DFT results

Crystal; Case; Theory; Remark; σ_peak (O K-edge absorption, 1st of 3 peaks) [Mb]; Maximum cross-section σ_max of O K-edge absorption peak 2 of 3 [Mb]; σ_abs at the 3rd of 3 O K-edge peaks [Mb]
amorphous InGaZnO4; O atom (neighbours Ga at 1.99 Å (which has 5 O), In at 2.12 Å (6 O), In at 2.19 Å (6 O), In at 2.19 Å (6 O)), defect-free, quenched sample 6, 1 eV broadening, energy scale calibrated to ZnO's measured peak; LAK with a full core hole on r2SCAN geometries; "not checked against measurements; a learned potential made the glass"; 1.24; 0.74; 0.73